Simulation summary

Task: estimate the DD-r2SCAN result for Tc_{Zr} in monoclinic zirconia (spin state with total moment 2 μB for defect charge -3 and 1 μB for defect charge -4, metastable form of the defect at charge -3) (remark: one charge is never the lowest (negative U); such values missed their lab check).
Answer: vertical electron photoionization energy of the defect in charge state -4 2.20 eV